PBEsol predicts that ordered In$_{0.5}$Ga$_{0.5}$P$_{0.75}$Sb$_{0.25}$ (space group Cmm2, no. 35) has a cell parameter a of 8.175 Å, a cell length b of 8.248 Å and a c-axis lattice parameter of 5.856 Å.
SevenNet-0 (machine-learned potential) predicts that ordered Sn$_{0.75}$Si$_{0.25}$ (space group P-4m2, no. 115) has an average volume per atom of 31.7 Å^3/atom.
PBEsol+D3(BJ)+SOC predicts that the 4H-Ge(0001) surface (H-passivated thin film, t = 13.1 Å) has a VBM depth below vacuum of 4.22 eV.
r2SCAN predicts that a film with its surfaces parallel to the (100) planes of TiNbO$_{4}$ (titanium niobium oxide) (film thickness ca. 10 Å, Miller indices {110} in the underlying tetragonal lattice, Se substitution at the outermost O positions) has a net spin moment of 0.14 μB/atom.
GFN1-xTB (tight binding) gives Al$_{2}$InGa$_{9}$N$_{12}$ (aluminum indium gallium nitride) (space group Cm, no. 8) a compression modulus of 93 GPa.
r2SCAN predicts that the Hf$_{Zr}$ defect (site 2 of 3) in ordered Zr$_{5}$Al$_{0.5}$Ga$_{0.5}$Sn$_{3}$ (space group P-31m, no. 162) (5% Hf-doped) has a cell parameter a of 8.702 Å, a c-axis lattice parameter of 5.885 Å, an average distance from the impurity site to the 8 nearest atoms of 3.030 Å and a volume change per atom of -0.220 %.
PBE+rVV10L gives an isolated sheet of BiSb$_{3}$Se$_{2}$Te$_{4}$ (space group Pm, no. 6) (1 ML) a computed E$_{g}$ of 0.68 eV.
rev-vdW-DF2 predicts that an isolated sheet of WO$_{2}$Br$_{2}$ (space group Pmma, no. 51) (N = 2 layers) has a cleavage energy of 0.11 J/m².
PBEsol gives a neutral Cd vacancy (site 1 of 3) in CdHgTe2 (space group Cm) (36-atom cell, from the pure elements) a ΔE$_{f}$ of 2.09 eV.
MACE-MPA-0 (machine-learned potential) predicts that the (100) surface plane of MnFeGe$_{4}$ (manganese iron germanide) (space group I422, no. 97) (11.9 Å thick) has a surface energy per unit area of 1.11 J/m².
LDA predicts that Sn2S3Te (space group Ima2) has an electronic DOS in a window of about ±0.4 eV centered on the Fermi energy of 0.223 states/eV per atom.
r2SCAN gives the (100) surface of BiSbSe3 (space group Pnma) (5.8 Å film) a VBM depth below vacuum of 5.60 eV.
PBE predicts that the C$_{N}$ defect (next to 1 Hf, 1 Ti and 4 Zr) in ordered Hf$_{0.2}$Zr$_{0.4}$Ti$_{0.4}$N (space group Cm, no. 8) (1 out of 15) (remark: doubtful: it includes the strain energy of another functional's geometry) has a ΔE$_{sub}$ of 1.60 eV.
rVV10 gives Ga4Se3S (space group Cm) an average volume per atom of 24.8 Å^3/atom.
HSE06@PBE predicts that the ordered Ga$_{0.25}$Al$_{0.75}$N(11-20) surface (space group P3m1, no. 156) (4.7 Å thick) has a VBM depth below vacuum of 6.28 eV.
PBEsol gives the (11-20) surface plane of CoFe intermetallic (space group R-3m, no. 166) (6.2 Å thick) a mean nearest-neighbour distance of 2.397 Å, an extent of the slab's atomic coordinates along the surface normal of 4.952 Å and a shortest interatomic distance of 2.333 Å.
PBE gives the (11-20) surface of GaAlPSb (space group R3m) (8.3 Å film) a surface energy per unit area of 0.50 J/m².
MS2 predicts that an isolated sheet of SnBiSbTe$_{4}$ (space group R3m, no. 160) (1 ML) (remark: doubtful: it includes the strain energy of another functional's geometry) has a heat of formation of -0.18 eV/atom.
r2SCAN+rVV10 predicts that the N$_{O}$ defect (site 3 of 6) in CdSn$_{5}$O$_{6}$ (cadmium tin oxide) (space group Pm, no. 6) (16.7% N-doped) has an electronic DOS in a window of about ±0.4 eV centered on the Fermi energy of 0.147 states/eV per atom.
PBE predicts that Ti$_{2}$ReB$_{2}$ (titanium rhenium boride) (space group P4/mbm, no. 127) has an electronic DOS in a window of about ±0.4 eV centered on the Fermi energy of 0.296 states/eV per atom.
WC predicts that the (111) surface of CuNi3 (space group Pm-3m) (10.1 Å film) has a computed E$_{g}$ of 0.00 eV.
rev-vdW-DF2 gives an isolated sheet of PtSSe (space group P3m1, no. 156) (N = 2 layers) (remark: doubtful) a VBM depth below vacuum of 4.93 eV.
r2SCAN+D4 gives a (110) film of CsCl (about 14 Å thick) a conduction band minimum below the vacuum level of 0.48 eV.
PBEsol predicts that the (111) surface plane of La$_{3}$Mg intermetallic (space group Pm-3m, no. 221) (5.8 Å thick) has a surface energy per unit area of 0.82 J/m².
PBE gives YNi2Ge2 (space group I4/mmm) an electronic DOS in a window of about ±0.4 eV centered on the Fermi energy of 0.653 states/eV per atom.
PBE+D3(BJ) predicts that an isolated sheet of 1T-NbSe$_{2}$ (N = 2 layers) has a mean nearest-neighbour distance of 2.597 Å, a vertical distance between the top and bottom atoms of 9.533 Å and an average layer-to-layer distance of 6.144 Å.
WC gives the BaFe$_{2}$PAs(100) surface (space group I4mm, no. 107) (5.8 Å thick) (remark: doubtful) an electronic DOS in a window of about ±0.2 eV centered on the Fermi energy of 1.326 states/eV per atom.
PBEsol gives NaGeNO (space group Pca2$_{1}$, no. 29) a lowest zone-center optical phonon frequency (negative if imaginary) of 110.7 cm^-1.
r2SCAN+SOC predicts that ThAl$_{3}$ intermetallic (space group P6$_{3}$/mmc, no. 194) has an electronic DOS in a window of about ±0.4 eV centered on the Fermi energy of 0.448 states/eV per atom.
PBEsol predicts that a (111) film of CaCl2 (about 8 Å thick, with Br for the outermost Cl) has a VBM depth below vacuum of 7.40 eV.
PBE predicts that an isolated sheet of ordered GeSTe$_{0.5}$Se$_{0.5}$ has a computed E$_{g}$ of 0.00 eV.
PBEsol predicts that the H$_{i}^{×}$ defect in LaCuOS (space group P4/nmm, no. 129) (biaxially strained by +1% in the (001) plane, supercell of 32 atoms, pure-element chemical potentials) has a ΔE$_{f}$ of 2.12 eV.